DFT results

Calculations on an O atom (bonded to 1 In and 2 Ga at 1.86 to 2.25 Å) in low-density a-InGaZnO4 (ρ = 5.24 g/cm³) (defect-free quenched configuration #6) with HSE06 on r2SCAN geometries (remark: such values missed their lab check; a learned potential made the glass) yield a ¹⁷O quadrupolar coupling constant C_Q of 5.91 MHz.